First-principles data

At the rev-vdW-DF2 level, SiH3Cl* dissociating to SiH3* + Cl* on Co/Si-terminated CoSi(100) at 1.3 iPr-amd/nm² (1.56 nm² cell, iPr-amd: N,N'-diisopropylacetamidinate) (remark: this method missed its lab check on clean surfaces' barriers; it may split as it lands; the barrier may be too high, as the path starts above the reactants' lowest state) shows an activation energy from the adsorbed reactant of 0.59 eV.
According to r2SCAN on HSE06 geometries, the Mg-vacancy pair (MgAl–VN) in AlN (charge +1, spin 1/2, about Cs symmetry, nucleus: Al with 3 N at 1.82 to 1.83 Å, 3.6 Å from the atom with the most spin) has an aluminum-27 nuclear quadrupole coupling eQV_zz/h of 27.0 MHz and an integrated spin magnetization in the atom's Voronoi volume of 0.093 electrons.
At the DD-PBE0 on HSE06 geometries level, a B-site vacancy (VB) in hexagonal BN (at the measured lattice, charge 0, spin 1/2, about C2v symmetry, nucleus: N with 3 B at 1.45 to 1.46 Å, 4.42 Å from the atom with the most spin, mean of 2 alike) (remark: may be spin-contaminated) shows an a_iso(¹⁴N) of -11.8 MHz, a nitrogen-14 anisotropic hyperfine parameter (A∥ − a)/2 of -2.46 MHz, a ¹⁴N nuclear quadrupole coupling constant of 0.47 MHz and an integrated spin magnetization in the atom's Voronoi volume of -0.039 electrons.
At the r2SCAN+rVV10 level, perovskite SrTiO3 with 6 Ba for Sr and 6 Zr for Ti in 8 formula units (one quasi-random cell, stress-free, space group Cm) (remark: not checked against measurements) shows an average bond length at the Ti sites of 1.951 Å, a d_min of Ti bonds of 1.818 Å, a CN_eff(Ti) of 5.1, a maximum atomic displacement of Ti relative to its ideal position of 0.18 Å and a maximum atomic displacement of O relative to its ideal position of 0.40 Å.
At the hybrid DFT (HSE06) level, vanadium (V, which isn't a vacancy) on Zr's site in monoclinic ZrO2 (P21/c) (charge -2, spin 3/2, about C1 symmetry, nucleus: O with 3 Zr at 2.08 to 2.15 Å, 2.71 Å from the atom with the most spin) shows a ¹⁷O principal hyperfine coupling constant (smallest in magnitude) of -5.78 MHz, a principal component of A(¹⁷O) with the second-largest magnitude of -5.93 MHz, a largest-magnitude principal value of the ¹⁷O hyperfine tensor of -8.87 MHz and a core-polarization contribution to the ¹⁷O isotropic hyperfine coupling constant of 0.53 MHz.
According to DFT (r2SCAN), the 13 non-hydroxyl O atoms (those within 4 Å of the defect) at interstitial H (charge +1; as a hydroxyl; nearest metals In at 2.5 Å, In at 2.7 Å, In at 2.9 Å, In at 3.2 Å and In at 3.3 Å) in amorphous indium-gallium oxide (3:1 In:Ga) (remark: not checked against measurements; a learned potential made the glass; without the cell's charged background, about 0.2 eV higher per unit of positive charge) has an average defect-induced change in the initial-state O 1s binding energy of the same atoms of 0.02 eV.
At the r2SCAN+rVV10//rev-vdW-DF2 level, the fragmentation of surface-bound CHCN into CH and CN adsorbates on NiSi(010) (Ni and Si in the terminating layer, unit cell edges b < a < c) (remark: the same calculation in rev-vdW-DF2 missed its lab check) shows an activation energy from the adsorbed reactant of 1.10 eV.
At the DD-r2SCAN level, the Ga-vacancy pair (GaAl–VO) in alpha-Al2O3 (ground-state structure at each charge state q) (remark: not checked against measurements) shows a defect relaxation volume for q = 0 of 1.1 Å^3, a rate of change of formation energy with (001) in-plane biaxial tensile strain at charge 0 of -21 meV/%, a dE_f/dε for uniaxial stress ∥ [100] (ε > 0 in tension, q = 0, min. over orientations) of -53 meV/% and a rate of change of the formation energy with uniaxial-stress tensile strain along [100], q = 0, highest value over orientations of 32 meV/%.
At the LAK on r2SCAN geometries level, an O atom (bonded to 3 Ga; 2.73 Å from the defect) at an O vacancy holding two H (charge +2; as one H on metal and a hydroxyl; the missing O was bonded to 1 In and 2 Ga; nearest metals Ga at 1.8 Å, Ga at 1.9 Å, In at 2.3 Å, Ga at 3.1 Å and Ga at 3.3 Å) in amorphous indium-gallium oxide (1:5 In:Ga) (remark: such values missed their lab check; a learned potential made the glass) shows an electric quadrupole coupling constant C_Q of the O-17 nucleus of 4.34 MHz.
According to HSE06 (partly with r2SCAN force constants) + T-matrix and Boltzmann transport, substitutional Zn (ZnC) in C (No. 227) (charge q = 0, 2S = 2) (remark: the same calculation in r2SCAN missed its lab check; leaves out scattering by the defect's spin or reorientation; rough, as its spin state depends on the k-points) has a κ_lat(300 K) at a defect concentration of 1×10¹⁷ cm⁻³ of 2550 W/m-K, a lattice thermal conductivity at 300 K for a defect concentration of 1 × 10¹⁸ cm⁻³ of 2200 W/m-K, a 300 K lattice thermal conductivity at a defect density of 1E19 cm-3 of 1240 W/m-K and a lattice thermal conductivity at 300 K for a defect concentration of 1 × 10²⁰ cm⁻³ of 359 W/m-K.
According to HISS, a Sc-for-Si substitution (ScSi) in N2OSi2 (No. 36) (spin state with total moment 1 μB for defect charge 0 and 0 μB for defect charge -1) has a mass-weighted structural difference ΔQ = (Σ m_i ΔR_i²)^½ between charge states 0 and -1 of 2.06 amu^½ Å and a largest atomic displacement between the 0 and -1 charge states of 0.23 Å.
At the r2SCAN on r2SCAN+rVV10 geometries level, a C atom (bonded to 3 H and F) of intact adsorbed CH3F on (2×2)-O_hcp/Ru(0001) at θ_O = 0.25 (adsorbate coverage of 0.99 per nm²) shows a ground-state partial charge on C from Bader analysis of 0.44 e, a Bader charge on core-ionised C, counting the hole's positive charge of -0.62 e and a Bader electrons gained by the adsorbate upon core-hole creation (overestimates the charge transfer) of 0.48.